First-principles data

Calculations on C13H10O5 (P-1) with HSE06 yield a theoretical min. direct gap of 3.85 eV and a theoretical E_g (with SOC) of 3.85 eV.
With HSE06, we obtain for La6CmO12 (R-3) a theoretical min. direct gap of 1.81 eV and a theoretical E_g (with SOC) of 1.83 eV.
Calculations on K2UNp2Se6 (C2/m) with HSE06 yield a theoretical min. direct gap of 1.99 eV.
With HSE06, we obtain for InPa(BO3)2 (C2/c) a theoretical min. direct gap of 3.03 eV, a theoretical E_g (with SOC) of 2.87 eV and a theoretical min. direct gap (incl. SOC) of 2.88 eV.
Calculations on Tl2CeBiSe4 (P2/m) with HSE06 yield a theoretical min. direct gap of 1.50 eV.
Calculations on CoSc2O4 (Fd-3m) with HSE06 yield a theoretical min. direct gap of 4.79 eV.
With HSE06, we obtain for C8H14CuN4O8 (P2_1/c) a theoretical min. direct gap of 4.33 eV.
Calculations on AgGaO(SeO4) (C2/c) with r2SCAN yield a theoretical min. direct gap of 1.39 eV.
Calculations on NaIn2PuI6 (R3) with HSE06 yield a theoretical min. direct gap of 2.29 eV.
Calculations on K4PH (C2/c) with r²SCAN+rVV10 yield a theoretical min. direct gap of 0.95 eV.
Calculations on Hf2ON2 (P1) with r2SCAN yield a theoretical min. direct gap of 2.41 eV and a theoretical E_g (with SOC) of 2.36 eV.
Calculations on Cs2AgF5 (P4/mmm) with HSE06 yield a theoretical min. direct gap of 1.88 eV.
With r2SCAN, we obtain for Ag2Nb4O7(SeO3)4 (P-1) a theoretical min. direct gap of 2.09 eV.
With HSE06, we obtain for HfTi2Se6 (P-31m) a theoretical min. direct gap of 0.96 eV, a theoretical E_g (with SOC) of 0.16 eV and a theoretical min. direct gap (incl. SOC) of 0.75 eV.
Calculations on Sr2As2O7 (C2/m) with r2SCAN yield a theoretical min. direct gap of 4.39 eV.
With HSE06, we obtain for Cs3PmAc2Se6 (C2/m) (remark: 4f levels left out) a theoretical min. direct gap of 3.19 eV, a theoretical E_g (with SOC) of 2.83 eV and a theoretical min. direct gap (incl. SOC) of 3.05 eV.